Calculated properties

Task: estimate the r2SCAN meta-GGA result for a triclinic BiLaSrBaO6(001) slab (space group P-1) (O-terminated, with BaSr, O and O beneath, from the bulk band edges).
Answer: ionization energy 4.41 eV

Task: estimate the r2SCAN meta-GGA result for a triclinic InSeO4H(001) slab (space group P-1) (terminated by 2 O, with Se beneath, from the bulk band edges).
Answer: ionization energy 7.46 eV

Q: What does r2SCAN+rVV10 give for an orthorhombic Tl3PS4(001) slab (space group Pnma) (S-terminated, with 2 Tl beneath, from the bulk band edges)?
A: The ionization energy is 5.08 eV.

Task: estimate the HSE06 hybrid DFT result for a monoclinic CdAg2SiTe2Se2(110) slab (space group C2) (terminated by a half layer of Cd, with Se beneath, from the bulk band edges).
Answer: ionization energy 5.77 eV

Q: What does HSE06 hybrid DFT give for the (101) surface of Si2BP (space group I-42d) (ending in half a plane of Si over P, from the bulk band edges)?
A: The ionization energy is 5.42 eV.

Q: What does r2SCAN+rVV10 give for a monoclinic C12H8Ca2O6(011) slab (space group P21/c) (terminated by O (out of HO), with H, H (out of HO) and O beneath, from the bulk band edges)?
A: The ionization energy is 5.73 eV.

Task: estimate the r2SCAN+U result for the (100) surface of CaMoSiO5 (space group C2/c) (ending in O over O and CaMoSiO, from the bulk band edges).
Answer: ionization energy 5.30 eV

Task: estimate the r2SCAN meta-GGA result for a rhombohedral ordered Ga1.5Al0.5O3(01-12) slab (space group R-3) (terminated by 2 O, with GaAl, 2 O and 2 Ga beneath, from the bulk band edges).
Answer: ionization energy 8.38 eV

Q: What does r2SCAN+rVV10 give for a monoclinic C8H16FeN4Na2O4S2(001) slab (space group P21/c) (terminated by 2 H (out of CH2), with C (out of CH2), H, H, HN, H, H, CO, C, S, HO, N, C, Na2Fe, C, N, HO, S, C, CO, H, H, HN, H, H, CH2, CH2 and H beneath, from the bulk band edges)?
A: The ionization energy is 5.00 eV.

Q: What does HSE06 hybrid DFT give for a tetragonal ordered CuIn0.5Ga0.5Te2(101) slab (space group I-4) (Cu-terminated, with Te and Cu beneath, from the bulk band edges)?
A: The ionization energy is 5.16 eV.

Q: What does HSE06 hybrid DFT give for the (110) surface of CdBeS2 (space group I-42d) (ending in S over CdBe, from the bulk band edges)?
A: The ionization energy is 6.75 eV.

Q: What does r2SCAN meta-GGA give for the (001) surface of MgCdGe2P4 (space group I-4) (ending in half a plane of P over CdGe, from the bulk band edges)?
A: The ionization energy is 5.66 eV.

Task: estimate the HSE06 hybrid DFT result for the (20-1) surface of La2(SO4)3 (space group C2/c) (ending in half a plane of O over O, La, O, O, S, O, SO2, O, S, O, O, La, O, 2 O and O, from the bulk band edges).
Answer: ionization energy 8.96 eV

Q: What does r2SCAN meta-GGA give for the (101) surface of Mg2SnGeP4 (space group I-4) (ending in half a plane of P over Mg, P and Sn, from the bulk band edges)?
A: The ionization energy is 4.97 eV.

Q: What does r2SCAN meta-GGA give for a monoclinic CaGe2O5(110) slab (O-terminated, with CaGeO beneath, from the bulk band edges)?
A: The ionization energy is 7.79 eV.

Task: estimate the r2SCAN meta-GGA result for a wolframite-type TaScO4(011) slab (O-terminated, with Sc beneath, from the bulk band edges).
Answer: ionization energy 6.42 eV

Task: estimate the r2SCAN+rVV10 result for a triclinic PbAsF7(-131) slab (space group P-1) (terminated by a half layer of F, with a half layer of As2F10, 2 F, Pb, Pb, a half layer of F and As2F10 beneath, from the bulk band edges).
Answer: ionization energy 9.41 eV

Task: estimate the r2SCAN meta-GGA result for an α-Cu2BaS2(001) slab (CuS-terminated, with Cu beneath, from the bulk band edges).
Answer: ionization energy 4.23 eV

Task: estimate the HSE06 hybrid DFT result for the (210) surface of MgCd7Te8 (space group F-43m) (ending in half a plane of Te over 4 Cd, from the bulk band edges).
Answer: ionization energy 6.30 eV

Task: estimate the r2SCAN+U result for a tetragonal CoSr2Ge2O7(100) slab (space group P-421m) (terminated by a half layer of CoO, with O beneath, from the bulk band edges).
Answer: ionization energy 5.12 eV

Q: What does r2SCAN meta-GGA give for the (10-11) surface of hexagonal Li3P (space group P63/mmc) (ending in Li over 2 Li, from the bulk band edges)?
A: The ionization energy is 3.02 eV.

Task: estimate the r2SCAN meta-GGA result for an orthorhombic ZrSrO3(100) slab (space group Pnma) (terminated by 2 O, with SrO beneath, from the bulk band edges).
Answer: ionization energy 6.50 eV

Q: What does r2SCAN meta-GGA give for an orthorhombic Ti5CaO11(100) slab (space group Pnma) (terminated by 2 O, with 2 Ti and 3 O beneath, from the bulk band edges)?
A: The ionization energy is 6.67 eV.

Task: estimate the r2SCAN+U result for a triclinic MnPO4F(01-1) slab (space group P-1) (terminated by a half layer of O, with P, a half layer of O and 2 O beneath, from the bulk band edges).
Answer: ionization energy 8.41 eV

Task: estimate the r2SCAN+rVV10 result for a cubic ordered GaSb0.75As0.25(210) slab (space group P-43m) (terminated by a half layer of SbAs, with Ga beneath, from the bulk band edges).
Answer: ionization energy 4.72 eV

Task: estimate the HSE06 hybrid DFT result for an orthorhombic CrNiO4(110) slab (space group Cmcm) (O-terminated, with Cr and 2 O beneath, from the bulk band edges).
Answer: ionization energy 10.05 eV

Task: estimate the HSE06 hybrid DFT result for a trigonal Ca3SeS2(10-12) slab (space group P-3m1) (Ca3SeS2-terminated, with Ca3SeS2 beneath, from the bulk band edges).
Answer: ionization energy 5.19 eV

Task: estimate the HSE06 hybrid DFT result for a triclinic Ta2Mg2O7(001) slab (space group P-1) (terminated by a half layer of O, with O and Mg beneath, from the bulk band edges).
Answer: ionization energy 8.67 eV

Task: estimate the r2SCAN+rVV10 result for a monoclinic C12H8Ag2FeN8(001) slab (space group C2/c) (terminated by a half layer of Ag, with CH beneath, from the bulk band edges).
Answer: ionization energy 5.06 eV

Q: What does r2SCAN meta-GGA give for a tetragonal ZrP2S6(201) slab (space group P42/m) (S-terminated, with S beneath, from the bulk band edges)?
A: The ionization energy is 6.29 eV.

Q: What does HSE06 hybrid DFT give for the (010) surface of ruarsite (RuAsS) (space group P21/c) (ending in AsS over 2 Ru, from the bulk band edges)?
A: The ionization energy is 5.75 eV.

Task: estimate the r2SCAN+U result for a rhombohedral RuNiF6(0001) slab (space group R-3) (terminated by a half layer of Ni, with 3 F beneath, from the bulk band edges).
Answer: ionization energy 7.85 eV